First-principles data

a shorted capacitor of tetragonal (P4mm) PbTiO3 (001) between VN(001) electrodes (16 cation planes thick, ending in TiO2 below and PbO above, rock-salt VN strained to fit the film, abrupt single-domain model, polarized away from the top interface) was studied in r2SCAN+rVV10 (remark: not checked against measurements; the electrode is strained by up to 5.3%; carriers spilled into the film in r2SCAN+rVV10, so barriers and fields reflect a pinned band edge, not the interface), where its bulk-normalized out-of-plane polarization at the film's midplane equals 98 %.

a w-Al$_{0.67}$Sc$_{0.33}$N(0001) capacitor (Pt(111) electrodes, shorted, V = 0) (8 cation planes, ordered alloy with zigzag minority-cation chains, fcc Pt in-plane strained to the film, abrupt interfaces and one domain, metal atoms of the top electrode's first plane replaced by W, polarization pointing out of the film at the top interface) was studied in r2SCAN+rVV10 (remark: not checked against measurements; an electrode reconstructed), where its bulk-normalized out-of-plane polarization at the film's midplane equals 99 %.